DFT results

AlAg$_{2}$Sr (space group P6$_{3}$/mmc)
functional: r2SCAN
zz component of the Al electric-field-gradient tensor in its principal axis system: 2.69 ×10²¹ V/m²
(V$_{xx}$ − V$_{yy}$)/V$_{zz}$ at the Al site: 0.00
magnitude of the Al quadrupole coupling constant: 9.55 MHz
highest zero-field quadrupole resonance frequency of the Al nuclei: 2.86 MHz

Al$_{16}$Rh$_{3}$Sc$_{4}$ (space group P4/mmm)
functional: r2SCAN
zz component of the Sc electric-field-gradient tensor in its principal axis system: 1.17 ×10²¹ V/m²
(V$_{xx}$ − V$_{yy}$)/V$_{zz}$ at the Sc site: 0.58
magnitude of the Sc quadrupole coupling constant: 6.23 MHz
highest zero-field quadrupole resonance frequency of the Sc nuclei: 1.29 MHz

Y3Cu4P4O2 (space group I4/mmm)
functional: r2SCAN
zz component of the Cu electric-field-gradient tensor in its principal axis system: -4.72 ×10²¹ V/m²
(V$_{xx}$ − V$_{yy}$)/V$_{zz}$ at the Cu site: 0.65
magnitude of the Cu quadrupole coupling constant: 25.1 MHz
highest zero-field quadrupole resonance frequency of the Cu nuclei: 13.4 MHz
zz component of the O electric-field-gradient tensor in its principal axis system: 1.22 ×10²¹ V/m²
(V$_{xx}$ − V$_{yy}$)/V$_{zz}$ at the O site: 0.00

BaNi2AsP (space group I4mm)
functional: r2SCAN
zz component of the P electric-field-gradient tensor in its principal axis system: 1.36 ×10²¹ V/m²
(V$_{xx}$ − V$_{yy}$)/V$_{zz}$ at the P site: 0.00